Computed values

According to WC, Sr4Al3In [Pm, monoclinic] (remark: doubtful: the cell and its end members may not have kept one structure) has an energy of mixing ΔE_mix (reference states: SrAl and SrIn, both in space group R-3m) of 21.82 meV/atom.
At the PET-OMat-S (machine-learned potential) level, Sr4AlIn3 [Pm, monoclinic] (remark: doubtful: the cell and its end members may not have kept one structure) shows an energy of mixing ΔE_mix (reference states: SrAl and SrIn, both in space group R-3m) of 27.79 meV/atom.